{"compound": "tetragonal HfTi2N3", "space_group": "I4/mmm", "method": "PBEsol", "bulk elastic modulus [GPa]": 286}
{"compound": "InGaO3", "space_group": "R-3", "method": "PBEsol", "bulk elastic modulus [GPa]": 189}
{"compound": "GaAlSbAs", "space_group": "Pm", "method": "PBE", "bulk elastic modulus [GPa]": 53}
{"compound": "monoclinic ordered NiGe0.5Si0.5", "space_group": "P21", "method": "PET-OMat-S (machine-learned potential)", "bulk elastic modulus [GPa]": 145}
{"compound": "trigonal ordered InAs0.5P0.5", "space_group": "P3m1", "method": "SevenNet-0 (machine-learned potential)", "bulk elastic modulus [GPa]": 51}
{"compound": "monoclinic ZrPtS2Se2", "space_group": "Pm", "method": "PET-OMAD-S+D3(BJ) (machine-learned potential)", "bulk elastic modulus [GPa]": 53}
{"compound": "trigonal Ga4TeSSe2", "space_group": "P3m1", "method": "MACE-MPA-0+D3(BJ) (machine-learned potential)", "bulk elastic modulus [GPa]": 32}
{"compound": "monoclinic TaW6", "space_group": "C2/m", "method": "SevenNet-0 (machine-learned potential)", "bulk elastic modulus [GPa]": 286}